Computed values

[DFT (r2SCAN)] Ag4 La1 Mg5 in P4/mmm, V_Ag^0 center (site 2 of 2), 40-atom cell: average outward displacement of the defect's nearest neighbors = -0.066 Å, greatest distance moved by any host atom = 0.102 Å
[DFT (r2SCAN)] Mg3 Pt2 Rh1 in P-3m1, Pt_Mg^0 center (next to 7 Pt and 1 Rh), 48-atom cell: average outward displacement of the defect's nearest neighbors = 0.021 Å, greatest distance moved by any host atom = 0.036 Å
[DFT (r2SCAN)] Al2 Co1 Ti1 in P4/mmm, Co_Ti^0 center, 32-atom cell: average outward displacement of the defect's nearest neighbors = -0.022 Å, greatest distance moved by any host atom = 0.051 Å
[DFT (r2SCAN)] Cr1 O4 Sc1 Zn1 in Imma, Sc_Zn^0 center, 28-atom cell: average outward displacement of the defect's nearest neighbors = -0.001 Å, greatest distance moved by any host atom = 0.047 Å
[DFT (r2SCAN)] Sc2WBiO8 in Cmmm, neutral Bi-on-Sc antisite, 24-atom cell: average outward displacement of the defect's nearest neighbors = 0.129 Å, greatest distance moved by any host atom = 0.524 Å
[DFT (r2SCAN)] Ir7 Si1 in Fm-3m, V_Ir^0 center (next to 10 Ir and 2 Si), 32-atom cell: average outward displacement of the defect's nearest neighbors = -0.035 Å, greatest distance moved by any host atom = 0.126 Å
[DFT (r2SCAN)] CoRuP2 in P21/m, neutral P-on-Co antisite, 32-atom cell (remark: doubtful: the result may have an error that comes from the set-up or the analysis): average outward displacement of the defect's nearest neighbors = 0.050 Å
[DFT (r2SCAN)] CoPdNi10 in Imm2, neutral Pd-on-Ni antisite (site 2 of 7), 36-atom cell: average outward displacement of the defect's nearest neighbors = 0.049 Å, greatest distance moved by any host atom = 0.072 Å
[DFT (r2SCAN)] Mn1 O4 Ti1 in P2/c, V_Mn^0 center, 24-atom cell (remark: not the ground state): average outward displacement of the defect's nearest neighbors = 0.158 Å, greatest distance moved by any host atom = 0.244 Å
[DFT (r2SCAN)] Ag1 Au1 La1 Pd1 in R3m, V_Au^0 center, 32-atom cell: average outward displacement of the defect's nearest neighbors = -0.024 Å, greatest distance moved by any host atom = 0.175 Å
[DFT (r2SCAN)] As2 Ba1 Na4 in R-3m, Ba_Na^0 center (11-fold site), 28-atom cell: average outward displacement of the defect's nearest neighbors = 0.273 Å, greatest distance moved by any host atom = 0.957 Å
[DFT (r2SCAN)] As3 Ga1 In5 Sb3 in Cm, V_Sb^0 center (next to 4 In), 36-atom cell: average outward displacement of the defect's nearest neighbors = -0.207 Å, greatest distance moved by any host atom = 0.686 Å
[DFT (r2SCAN)] Ca2 Pt1 Rh3 Sn4 in P-4m2, V_Ca^0 center, 30-atom cell: average outward displacement of the defect's nearest neighbors = -0.013 Å, greatest distance moved by any host atom = 0.267 Å
[DFT (PBEsol)] B2 La4 N5 in C2/m, V_La^0 center (10-fold site), 33-atom cell: average outward displacement of the defect's nearest neighbors = 0.185 Å, greatest distance moved by any host atom = 0.290 Å
[DFT (r2SCAN)] Ga1 In5 P5 Sb1 in Pmm2, V_P^0 center (site 4 of 5), 24-atom cell: average outward displacement of the defect's nearest neighbors = -0.099 Å, greatest distance moved by any host atom = 0.753 Å
[DFT (r2SCAN)] YNi2In in P63/mmc, neutral Y-on-In antisite, 32-atom cell: average outward displacement of the defect's nearest neighbors = 0.060 Å, greatest distance moved by any host atom = 0.102 Å
[DFT (r2SCAN)] ordered Sn0.5Ge0.5Se0.25Te0.75 in R3m, Se_Sn^0 center (3-fold site), 32-atom cell: average outward displacement of the defect's nearest neighbors = 0.199 Å, greatest distance moved by any host atom = 0.362 Å
[DFT (r2SCAN)] La2 P1 Pt8 in Cm, Pt_La^0 center, 33-atom cell: average outward displacement of the defect's nearest neighbors = -0.020 Å, greatest distance moved by any host atom = 0.231 Å
[DFT (r2SCAN)] ordered Hf0.5Zr0.5CuSn2 in P4mm, Zr_Cu^0 center, 32-atom cell: average outward displacement of the defect's nearest neighbors = 0.053 Å, greatest distance moved by any host atom = 0.210 Å
[DFT (r2SCAN)] Bi1 K1 Se2 in R3m, V_Se^0 center (site 2 of 2), 28-atom cell: average outward displacement of the defect's nearest neighbors = -0.036 Å, greatest distance moved by any host atom = 0.209 Å
[r²SCAN+D3(BJ)] Ga2Te5 in C2/m, neutral Te-on-Ga antisite, 35-atom cell: average outward displacement of the defect's nearest neighbors = 0.265 Å, greatest distance moved by any host atom = 0.371 Å
[DFT (PBEsol)] Al1 Fe1 Si1 in I4mm, V_Si^0 center, 27-atom cell: average outward displacement of the defect's nearest neighbors = -0.024 Å, greatest distance moved by any host atom = 0.319 Å
[DFT (r2SCAN)] MgV3O4F4 in Pm, neutral O vacancy (site 3 of 4), 24-atom cell: average outward displacement of the defect's nearest neighbors = 0.119 Å, greatest distance moved by any host atom = 0.129 Å
[hybrid DFT (HSE06)] ordered Hf0.5Zr0.5O2 in I41md, V_Hf^0 center, 24-atom cell: average outward displacement of the defect's nearest neighbors = 0.018 Å, greatest distance moved by any host atom = 0.275 Å
[DFT (r2SCAN)] Pt1 Ru2 Ta1 in P4/mmm, Ta_Ru^0 center, 32-atom cell: average outward displacement of the defect's nearest neighbors = 0.038 Å, greatest distance moved by any host atom = 0.134 Å
[DFT (r2SCAN)] Ge2 Si1 Ti5 in Fmmm, Si_Ge^0 center, 32-atom cell: average outward displacement of the defect's nearest neighbors = -0.028 Å, greatest distance moved by any host atom = 0.052 Å
[DFT (r2SCAN)] Hf1 Mg3 Ni8 in Cm, V_Ni^0 center (site 2 of 4), 36-atom cell: average outward displacement of the defect's nearest neighbors = -0.009 Å, greatest distance moved by any host atom = 0.032 Å
[DFT (r2SCAN)] Pb4 Se4 Sn1 Te1 in Cm, Se_Pb^0 center (site 3 of 4), 30-atom cell: average outward displacement of the defect's nearest neighbors = 0.053 Å, greatest distance moved by any host atom = 0.222 Å
[r²SCAN+D3(BJ)] Nb1 S10 Sn3 Ti1 in P3m1, V_Sn^0 center (site 1 of 3), 45-atom cell: average outward displacement of the defect's nearest neighbors = -0.029 Å, greatest distance moved by any host atom = 0.093 Å
[hybrid DFT (HSE06)] Li1 O6 Sc1 Ti2 in Pmc21, V_Li^0 center, 40-atom cell: average outward displacement of the defect's nearest neighbors = 0.084 Å, greatest distance moved by any host atom = 0.214 Å
[DFT (r2SCAN)] Ba3Fe2SnO9 in P4/mmm, neutral O vacancy (site 4 of 4), 30-atom cell: average outward displacement of the defect's nearest neighbors = 0.159 Å, greatest distance moved by any host atom = 0.159 Å
[DFT (r2SCAN)] MoReS2Te2 in Imm2, neutral S-on-Re antisite, supercell of 24 atoms: average outward displacement of the defect's nearest neighbors = -0.134 Å, greatest distance moved by any host atom = 0.289 Å